First-principles data

Formula & Symmetry & Case & Theory & Resistivity from phonons at 300 K (in the basal plane) [μΩ cm] & Resistivity from phonons at 300 K (along c) [μΩ cm] & Electron-phonon coupling constant λ & Electrons' mean free path at 300 K [nm] \\
\hline
Zr6CSb & R-3 & constrained to the Ti6CSb lattice & DFT (PBEsol) & 82.88 & 66.49 & 0.643 & 2.256 \\